DFT results

NaLiGeF6 (P312); HSE06; theoretical lowest direct band-gap energy E_dir: 9.037 eV
Al2PSb (P-4m2), -2% biaxial strain in the (110) plane; PBEsol+D3; theoretical lowest direct band-gap energy E_dir: 0.458 eV